Calculated properties

| crystal | symmetry | system | functional | result | observed |
|---|---|---|---|---|---|
| ZrO2 | - | sheet | HSE06 | calculated smallest direct gap 6.683 eV | - |
| Fe₄N | Pm3̄m, no. 221 | - | PBE | net moment 1.9 μB/atom | saturation moment per atom = 1.76 μB (γ', low temperature) |
| ordered Ta₀.₅Nb₁.₅CN | C2/m, no. 12 | +3% biaxial strain in the (100) plane | PBE | lattice constant a 10.22 Å; lattice constant b 3.235 Å; lattice constant c 5.627 Å; density 9.313 g/cm³; mean distance to the nearest neighbour 2.222 Å; shortest distance from Nb to its first shell of neighbours 2.207 Å | - |
| Co₄CaRbP₄ | P4/mmm, no. 123 | - | PBE | net moment 0.1 μB/atom | - |